* 2H-AlN, complex formed by calcium incorporated on the aluminum sublattice and sulfur incorporated on the nitrogen sublattice, +1 charge state, S = 1/2, symmetry close to Cs: PBEsol on HSE06 geometries N↑ − N↓ summed over all Al atoms 0.02 electrons, N↑ − N↓ summed over all Ca atoms 0.04 electrons, N↑ − N↓ summed over all N atoms 0.94 electrons, N↑ − N↓ summed over all S atoms 0.00 electrons
* sapphire (Al₂O₃), complex formed by carbon incorporated on the aluminum sublattice and fluorine incorporated on the oxygen sublattice, charge state +1, total spin 1/2, approximate point group C1: DD-PBE0 on HSE06 geometries N↑ − N↓ summed over all Al atoms 0.05 electrons, N↑ − N↓ summed over all C atoms 0.69 electrons, N↑ − N↓ summed over all F atoms 0.00 electrons, N↑ − N↓ summed over all O atoms 0.27 electrons